Simulation summary

the gas-phase dissociative ionization e⁻ + Sn(OtBu)4 → Sn(OtBu)3 + OtBu⁺ (rearranged) + 2 e⁻ by B2GP-PLYP-D3(BJ)//ωB97X-D3(BJ) (remark: not checked against measurements) -> 0 K thermochemical limit for the reaction 9.25 eV
InGaZnO$_4$ in a low-density amorphous state at 4.75 g/cm³, Zn atom (bonded to 4 O at 1.94 to 2.04 Å), defect-free, quenched sample 7 by DFT-r2SCAN (remark: such values missed their lab check; a learned potential made the glass) -> ⁶⁷Zn quadrupole coupling constant (C_Q) 16.0 MHz, electric field gradient asymmetry parameter 0.82
O-site Cl dopant in amorphous InGaZnO (In/Ga/Zn = 4/2/3), Fermi level at the conduction band minimum, against ½Cl2 and ½O2 by HSE06 (relaxed in HSE06) (remark: a learned potential made the glass; not checked against measurements; some of its traps are shallow in r2SCAN, and may ionise in a larger cell) -> site-to-site standard deviation of the formation energy in charge state -1 0.68 eV
corundum-type gallium oxide, lithium interstitial defect (Li$_{i}$) by DFT-HSE06 -> nearest-neighbour Li–O distance, charge state +1 1.99 Å
Ta on Mo's site beside O on S's site in free-standing monolayer 2H-MoS2 by r2SCAN+rVV10 (remark: such values missed their lab check) -> (+/0) donor level above the valence band -0.22 eV, (+/0) donor level below the conduction band 1.99 eV, vacuum-aligned ε(+1/0) -6.38 eV, (0/-) acceptor level above the valence band 0.65 eV, (0/-) acceptor level below the conduction band 1.12 eV, vacuum-aligned ε(0/-1) -5.51 eV
monoclinic (P21/c) HfO2 with Ba on 3.12% of the cation sites and compensating vacancies on 1.56% of the O sites, clamped to the polar phase's (111) plane at +2% biaxial strain, in its own lowest orientation, one quasi-random Hf31BaO63 cell by r2SCAN+rVV10 -> volume per cation site 33.46 Å^3, average biaxial film stress σ$_f$ (compressive negative) -2.5 GPa
amorphous 2:2:1 indium-gallium-zinc oxide, O atom (bonded to 3 In and 1 Ga; to 3 In without the defect; 3.15 Å from the defect) at interstitial H (charge -1; as a hydroxyl; nearest metals Ga at 2.4 Å, In at 2.6 Å, In at 2.7 Å, In at 3.2 Å and In at 3.2 Å) by HSE06 on r2SCAN geometries (remark: such values missed their lab check; a learned potential made the glass; metals trap two of the electrons, and in HSE06 such forms are almost never as stable as charge +1; includes a lasting rearrangement of the glass) -> NQCC C_Q for ¹⁷O -1.45 MHz
adsorbed COH on Mo(111) by r2SCAN+rVV10//rev-vdW-DF2 (remark: the same calculation in rev-vdW-DF2 missed its lab check) -> formation energy (gas-phase references: CH$_4$, H$_2$O, H$_2$) 1.21 eV
polar orthorhombic HfO$_2$ with Si substituting for 6.25% of the cations, (111) film at 0% biaxial strain, one quasi-random Hf30Si2O64 cell, lowest unconstrained path found for polarization reversal in 32 formula units by DFT-PBEsol (remark: not checked against measurements) -> barrier height for polarization switching 25.0 meV per formula unit
the gas-phase dissociative electron attachment e⁻ + GeCl(NH2) → GeCl⁻ + NH2 by PBE0-D3(BJ)//ωB97X-D3(BJ) (remark: not checked against measurements) -> 0 K thermochemical limit for the reaction 2.35 eV
methylated amorphous SiO$_2$ as a model for SiOCH, with 2.8 Si–CH$_3$ nm⁻² and 1.4 OH nm⁻², HfCl4 adsorbed on a full inhibitor layer of butylphosphonic acid (bound by BuPO3H2 + OH* → PC4H10O3* + H2O; 0.7 per nm²), 1.45 nm² cell, gas at 10 Pa by transition-state theory on r2SCAN+rVV10 (remark: not checked against measurements; one patch of a glass that a learned potential made; the slab may have a lower form; with estimated vibrations) -> log10 θ$_{eq}$ of the intact molecule at 250 °C, neglecting reactions 0.0
tetragonal RhV in P4/mmm, tetragonal, r2SCAN structure by r2SCAN + Boltzmann transport with a constant mean free path (remark: not checked against measurements; the lattice has imaginary phonons at 295 K in one or more functionals) -> three-axis average of the transverse orbital MR at a field-mean free path product of 100 T nm 0.39 %, three-axis average of the transverse orbital MR at a field-mean free path product of 1000 T nm 11 %, longitudinal orbital MR (three-axis average, field × mean free path = 100 T nm) 0.16 %, longitudinal orbital MR (three-axis average, field × mean free path = 1000 T nm) 4.8 %
cubic Al$_3$Zr (zirconium trialuminide) in Pm-3m, cubic, native zirconium interstitial (Zr$_{i}$), in an open site, not as a dumbbell, lowest such form found by PBEsol + dilute-defect thermodynamics (remark: not checked against measurements) -> E$_f$^eff (300 °C, stoichiometric) 3.54 eV, apparent activation energy of defect formation at 300 °C for a 0.2 at.% Al excess 4.31 eV, apparent activation energy of defect formation at 300 °C for a 0.2 at.% Zr excess 2.90 eV
clean ruthenium (0001) surface, reaction Ru(dmbd)(CO)3 → C9H9O3Ru* + H* (by C-H scission; Ru(dmbd)(CO)3 = tricarbonyl(2,3-dimethylbutadiene)ruthenium) at a full inhibitor layer of acetylacetone (enol) (bound by Hacac → C5H7O2* + ½ H2; 2.5 per nm²), 1.57 nm² cell by rev-vdW-DF2//r2SCAN+rVV10 (remark: not checked against measurements; an unconfirmed saddle; its electronic state is in doubt) -> ΔE‡ relative to the separated reactants 1.17 eV, surface reaction barrier starting from the adsorbed state 1.83 eV, inhibitor-induced shift in transition-state energy (inhibited minus uninhibited surface, each at its best site) 4.35 eV
tetragonal Al$_3$Ru$_2$ in I4/mmm, tetragonal, oxygen interstitial defect (O$_{i}$), most stable site, O next to 3 Al and 1 Ru by DFT-r2SCAN (remark: rough, from a coarse k-mesh) -> V$_{rel}$ 9.8 Å^3
orthorhombic TiSi$_2$ (titanium disilicide) in Fddd, orthorhombic, unsupported 1.07-nm-thick nanosheet with (001) faces, made, with a the shortest axis and c the longest, 5 atomic layers, with 5.1 F atoms/nm² adsorbed in an ordered layer on the top face, 300 K, current along [100] by PBEsol on rescaled r2SCAN geometries (remark: not checked against measurements) -> G$_{ball}$/W (ΔE$_F$ = -0.2 eV) 6.86 G₀/nm, G$_{ball}$/W (ΔE$_F$ = -0.1 eV) 5.81 G₀/nm, G$_{ball}$/W (ΔE$_F$ = +0.1 eV) 5.70 G₀/nm, G$_{ball}$/W (ΔE$_F$ = +0.2 eV) 6.79 G₀/nm
vacuum-separated Hf$_{0.5}$Zr$_{0.5}$O$_2$ (101) slab containing 8 cation planes and constructed from the non-centrosymmetric orthorhombic structure (space group Pca2_1), polar axis c, Hf and Zr in alternate planes, at -1.5% biaxial strain, with 1 × (OH⁻ added on the positive face and H⁺ added on the negative face) per 36 Å² cell by r2SCAN+rVV10 (remark: not checked against measurements) -> mean d(M–O_2c) at the P⁻ surface 1.97 Å, mean Bader charge q$_B$ of oxygen with 2 cation neighbours at the negatively polarised face -1.24 e, mean d(M–O_3c) at the P⁻ surface 2.13 Å, mean Bader charge q$_B$ of oxygen with 3 cation neighbours at the negatively polarised face -1.32 e, average M–(μ_2-OH) bond length at the P− surface 2.22 Å, average Bader charge of OH coordinated to 2 cations on the negatively polarized surface -0.71 e
gaseous SrBr2, name: strontium dibromide by r2SCAN-D4//ωB97X-D3(BJ) (remark: not checked against measurements) -> adiabatic ionization potential 8.55 eV, vertical EA 1.01 eV, electron affinity (adiabatic) 1.20 eV, anion vertical electron detachment energy (VEDE) 1.29 eV
elementary step CH$_3$CH$_2$CH$_2$CH$_3$* + * → CH$_3$CH$_2$CH$_2$CH$_2$* + H* on Ir(111) by r2SCAN+rVV10//rev-vdW-DF2 (remark: not checked against measurements) -> ΔE$_{rxn}$ (species adsorbed separately) -0.24 eV
dissociation of adsorbed PF into adsorbed F and P on Rh(111) by optB88-vdW//rev-vdW-DF2 (remark: the same calculation in rev-vdW-DF2 missed its lab check) -> transition-state energy relative to the adsorbed reactant 0.91 eV
cubic TiN (titanium nitride) in Fm-3m, cubic, W in solid solution, rich limits set by the pure elements or spontaneous vacancies, ignoring other compounds by PBEsol on r2SCAN geometries (remark: the same calculation in r2SCAN missed its lab check) -> equilibrium activation energy for diffusion by the Ti vacancy mechanism, relative to its most stable site (Ti-rich limit) 6.94 eV, equilibrium activation energy Q for diffusion via Ti vacancies in the N-rich limit, measured from its lowest-energy site 4.40 eV
monoclinic (P21/c) Hf0.5Zr0.5O2 with La on 12.5% of the cation sites, Ce on 6.25% of the cation sites and compensating vacancies on 3.12% of the O sites, stress-free, one quasi-random Hf13Zr13La4Ce2O62 cell by r2SCAN+rVV10 (remark: not checked against measurements) -> polycrystalline bulk modulus in the Hill approximation 169 GPa, modulus of rigidity (Hill average) 79 GPa
Pca2₁ HfO$_2$ with 6.25% Gd on cation sites, compensated by vacancies on 1.56% of O sites, (111) film at +1% biaxial strain, one quasi-random Hf30Gd2O63 cell, single domain, axis 1 the long one and 3 along the polarization as counted from fluorite by r2SCAN+rVV10 (remark: not checked against measurements) -> e33 piezoelectric coefficient -1.34 C m⁻², e31 piezoelectric coefficient -1.76 C m⁻², e32 piezoelectric coefficient -1.51 C m⁻², e15 piezoelectric coefficient -0.27 C m⁻², e24 piezoelectric coefficient 0.60 C m⁻²
diffusion of the Ni self-interstitial along the coincidence interface of NiAl(110) with bcc Ta(110), matched at 2:3 surface cells, rotated by 0°, Ta strained by 0.1% and 0.1% by RPBE (remark: the same calculation in r2SCAN missed its lab check; an idealized interface) -> migration barrier along [001] 0.42 eV
near-interface H interstitial in the m-HfO$_2$(001)/a-SiO$_2$ stack, 2.3 Å into the monoclinic HfO2 from interface 2, bonded to 1 O at charge +1, bonded to 2 Hf at charge -1 by DFT-HSE06 (remark: one site in one model; a metastable level; its depth differs with its charge; this method missed its lab check) -> E$_t$ − E$_V$ (0/-1, m-HfO$_2$) 2.24 eV, depth of the 0/-1 charge transition level (CTL) below the CB edge of monoclinic HfO$_2$ 3.44 eV, (0/-1) charge transition level above the VBM of amorphous SiO$_2$ 2.85 eV, energy from the 0/-1 transition level up to the amorphous SiO$_2$ CBM 4.62 eV
amorphous In-Ga-Zn oxide (In:Ga:Zn = 1:3:2), Zn atom (bonded to 3 O and 1 H; to 4 O without the defect; 1.67 Å from the defect) at interstitial H (charge -1; as H on metal; nearest metals Zn at 1.7 Å, Zn at 1.7 Å, Ga at 2.8 Å, Ga at 3.0 Å and Ga at 3.4 Å) by LAK on r2SCAN geometries (remark: such values missed their lab check; a learned potential made the glass; usually not the lowest form at this charge) -> ⁶⁷Zn quadrupole coupling constant (C_Q) -21.9 MHz
antipolar Pbca-HfO$_2$ with 3.12% of the host cations replaced by calcium and 1.56% of the oxygen sites left vacant to compensate, clamped to the polar phase's (001) plane at +3% biaxial strain, in its own lowest orientation, one quasi-random Hf31CaO63 cell by HSE06 on r2SCAN+rVV10 geometries (remark: not checked against measurements) -> highest occupied level relative to that of the polar Pca2_1 film, aligned at the anions -0.09 eV, CBM position referenced to the CBM of the polar Pca21 film, using anion alignment 0.55 eV
bare InP (110) substrate, surface In atom (bonded to 2 P, and to 2 O of the adsorbate; 0.2 Å below the adsorbate-free surface's top heavy atom) beside reacted O3 (split into 3 × O (on In and P)), coverage 0.68 per nm² by HSE06 ΔSCF on r2SCAN+rVV10 geometries (remark: its lab check passed, but had no case like this; its calibration, in a metal, may not carry over; other products may be lower) -> In 3d5/2 XPS peak position on a binding-energy scale zeroed at the adsorbate-free surface's vacuum level and calibrated with one measured line 449.58 eV
corundum (alumina), iridium interstitial defect (Ir$_{i}$), net spin 1 μB at charge 0 and 0 μB at charge -1, in a metastable form at charge 0 by DFT-HSE06 (remark: one charge is never the lowest (negative U); such values missed their lab check) -> structural relaxation energy of the q = 0 state from the atomic positions of the q = -1 state 1.76 eV, S$_{HR}$ in charge state 0, from the geometry of charge state -1 62, effective harmonic phonon energy of the q = 0 potential energy curve in the 0/-1 configuration coordinate diagram 23 meV, structural relaxation energy of the q = -1 state from the atomic positions of the q = 0 state 1.53 eV, S$_{HR}$ in charge state -1, from the geometry of charge state 0 52, effective harmonic phonon energy of the q = -1 potential energy curve in the 0/-1 configuration coordinate diagram 23 meV
rock salt Al0.75Sc0.25N with P on 8.33% of the anion sites, stress-free, one quasi-random Al36Sc12P4N44 cell by r2SCAN+rVV10 -> volume per cation site 19.82 Å^3
Ge (germanium), fluorine interstitial defect (F$_{i}$), in the lowest form on its migration path by DFT-HSE06 (remark: the same calculation in r2SCAN missed its lab check) -> triply degenerate eigenvalue of the elastic dipole tensor (q = -1, E$_F$ = E$_v$, > 0 for dilatation of the crystal) 2.8 eV
HBr-covered AlN(10-10) (1.1 HBr/nm², initially bare), 0.93 nm² cell by r2SCAN+rVV10 -> change in vacuum level on surface modification, aligned to the potential in the slab interior 0.60 eV